DFT results

Sr2Zn2BiAsF2 (Imma, No. 74) was studied in r2SCAN (remark: doubtful: the cell and its end members may not have kept one structure), where its energy relative to the composition-weighted average of SrZnBiF and SrZnAsF in their P4/nmm forms equals 17.72 meV per atom.